Computed values

- orthorhombic BiPtSe (space group Pmn2₁), sheared by +2.25% between the [001] and [100] axes: WC electronic DOS in a window of about ±0.2 eV centered on the Fermi energy 0.529 states/eV per atom
- vacancy-ordered double perovskite potassium hexabromoosmate(IV), +2% [111] uniaxial strain: DFT (PBEsol) electronic DOS in a window of about ±0.2 eV centered on the Fermi energy 0.534 states/eV per atom, spin polarization near E_F -96.60 %, highest spin moment of any atom 1.287 Bohr magnetons, E(ε) − E(0) 0.676 meV/atom, uniaxial stress (+ tensile, − compressive) 0.439 GPa
- hexagonal Ni₇Pd₂ (space group P6̄2m): DFT-LDA electronic DOS in a window of about ±0.2 eV centered on the Fermi energy 1.954 states/eV per atom, spin polarization near E_F -76.55 %, highest spin moment of any atom 0.697 Bohr magnetons
- rhombohedral ordered VSe₁.₅Te₀.₅ (space group R3m): r2SCAN+rVV10 electronic DOS in a window of about ±0.2 eV centered on the Fermi energy 0.146 states/eV per atom, spin polarization near E_F 61.76 %, Hill-averaged shear modulus G_H 24.67 GPa, Hill-averaged Young's modulus 61.88 GPa, elastic constant C11 128.4 GPa, elastic constant C12 41.26 GPa